Calculated properties

1. chalcopyrite In0.5Ga0.5Sb: PET-MAD-S 1.6+D3(BJ) (machine-learned potential) lowest zone-center optical phonon frequency (negative if imaginary) 48.47 1/cm
2. copper iron aluminum oxide Cu2FeAlO4 (space group No. 164): GGA-PBEsol (remark: doubtful) lowest zone-center optical phonon frequency (negative if imaginary) 67.39 1/cm
3. Pt-Cu compound PtCu4 (space group No. 87): PET-OMAD-S (machine-learned potential) lowest zone-center optical phonon frequency (negative if imaginary) 130.3 1/cm
4. Cr2Se2ClI (space group No. 25): rVV10 lowest zone-center optical phonon frequency (negative if imaginary) 55.88 1/cm
5. hafnium vanadium carbide Hf4VC5 (space group No. 139): GGA-PBEsol lowest zone-center optical phonon frequency (negative if imaginary) 94.22 1/cm
6. Sc-Zn-In compound Sc3Zn2In (space group No. 123): GGA-PBEsol lowest zone-center optical phonon frequency (negative if imaginary) 87.04 1/cm
7. ZnCd4SeTe4 (space group No. 160): Stillinger-Weber (force field) lowest zone-center optical phonon frequency (negative if imaginary) 30.35 1/cm
8. Hf-Rh-Pd-Al compound Hf3RhPd2Al3 (space group No. 189): PET-OMAD-S (machine-learned potential) lowest zone-center optical phonon frequency (negative if imaginary) 97.99 1/cm
9. Ti-In compound TiIn2 (space group No. 65): MACE-MPA-0 (machine-learned potential) lowest zone-center optical phonon frequency (negative if imaginary) 84.46 1/cm
10. Y6BSe3S2 (space group No. 12): GGA-PBEsol lowest zone-center optical phonon frequency (negative if imaginary) 103.0 1/cm
11. Ba-Pt-Au compound Ba6Pt2Au (space group No. 162): GGA-PBEsol lowest zone-center optical phonon frequency (negative if imaginary) 32.78 1/cm
12. Pd-Au-In compound Pd4Au3In2 (space group No. 12): GGA-PBEsol lowest zone-center optical phonon frequency (negative if imaginary) 52.51 1/cm
13. PtCu6 (space group I4/mmm): PET-OMat-S (machine-learned potential) lowest zone-center optical phonon frequency (negative if imaginary) 70.79 1/cm
14. Cu2SrSiS4 (space group No. 121): GGA-PBEsol lowest zone-center optical phonon frequency (negative if imaginary) 60.70 1/cm
15. Mn-Fe-Pt-Ni compound MnFe2PtNi2 (space group No. 99): GGA-PBEsol (remark: not the ground state) lowest zone-center optical phonon frequency (negative if imaginary) 83.60 1/cm
16. TiPdP (space group Pnma): SevenNet-l3i5 (machine-learned potential) lowest zone-center optical phonon frequency (negative if imaginary) 60.92 1/cm
17. Nb2W2Mo3 (space group C2/m): GGA-PBEsol lowest zone-center optical phonon frequency (negative if imaginary) 112.1 1/cm
18. CrMnSe4 (space group P2/m): rVV10 lowest zone-center optical phonon frequency (negative if imaginary) 101.5 1/cm
19. ZnCuOS (space group No. 156): MACE-MPA-0 (machine-learned potential) lowest zone-center optical phonon frequency (negative if imaginary) 71.60 1/cm
20. vanadium niobium tantalum oxide VNb2TaO8 (space group No. 44): GGA-PBEsol (remark: not the ground state; doubtful) lowest zone-center optical phonon frequency (negative if imaginary) 97.86 1/cm
21. Ru5Ni (space group R32): GGA-PBEsol lowest zone-center optical phonon frequency (negative if imaginary) 162.7 1/cm
22. Ti-Cu compound TiCu3 (space group No. 194): EAM (force field) lowest zone-center optical phonon frequency (negative if imaginary) 55.88 1/cm
23. MgOsO4 (space group Cmmm): GGA-PBEsol lowest zone-center optical phonon frequency (negative if imaginary) -178.9 1/cm
24. Ti-Pd compound Ti3Pd4 (space group No. 139): MEAM (force field) lowest zone-center optical phonon frequency (negative if imaginary) 90.11 1/cm